Calculated properties

SnGeSi3 (space group Imm2) by PBEsol → calculated band gap 0.26 eV
ordered Cd0.4Zn0.6Te (space group I-4m2) by PET-OMat-S (machine-learned potential) → volume 32.1 Å³/atom